| Crystal | Symmetry | Case | Functional | Result |
|---|---|---|---|---|
| Y3Cu3PdGa4 | Imm2, no. 44 | - | PBEsol | electronic DOS in a window of about ±0.4 eV centered on the Fermi energy 0.567 states/eV per atom; formation energy referenced to the Immm phases of Y3Pd4Ga4 and Y3Cu4Ga4 -0.602 meV/atom |
| Nb2MoZn | P4/mmm, no. 123 | - | HSE06 | electronic DOS in a window of about ±0.4 eV centered on the Fermi energy 0.402 states/eV per atom |
| CdPd3O4 | Pm-3n, no. 223 | neutral Pd vacancy (V_Pd), periodic cell with 32 atoms | PBEsol | electronic DOS in a window of about ±0.4 eV centered on the Fermi energy 0.280 states/eV per atom |
| Ti2TaAg3Al6 | I4mm, no. 107 | neutral Ti on the Ta site (Ti_Ta), periodic cell with 48 atoms | PBEsol | electronic DOS in a window of about ±0.4 eV centered on the Fermi energy 0.658 states/eV per atom |